Calculated properties

DFT-r2SCAN run on Pb₃CdSn₂Te₄Se₂ (Cmmm) finished: mean density of states in a window of roughly ±0.4 eV centred on E_F = 0.090 states/eV per atom
rev-vdW-DF2 run on IrAl₂ (P4/mmm) finished: mean density of states in a window of roughly ±0.4 eV centred on E_F = 0.315 states/eV per atom
DFT (LDA) run on Pt2Ni6GeSi3 (Pm), neutral Pt vacancy (next to 7 Ni, 1 Pt and 5 Si), 24-atom cell (remark: doubtful: the average over energy may be far from the value at the Fermi level itself, and can even change the other way) finished: mean density of states in a window of roughly ±0.4 eV centred on E_F = 0.389 states/eV per atom
DFT-PBEsol run on Ti2GeSi3 (C2), Cu substituting for Ge, 1 in 6 finished: mean density of states in a window of roughly ±0.4 eV centred on E_F = 0.434 states/eV per atom